According to DFT-r2SCAN, cubic Hf3Sb [Pm-3n] has a volumetric mass density of 12.76 g/cm^3, a nearest-neighbor distance averaged over all atoms of 2.858 angstrom, an a-axis length of 5.551 angstrom and an average nearest-neighbor distance at the 14-coordinate Hf site of 3.226 angstrom. In experiments on Hf3Sb (Fe3P type, I-4), the density is 12.37 g/cm³ (X-ray density, X-ray powder diffraction).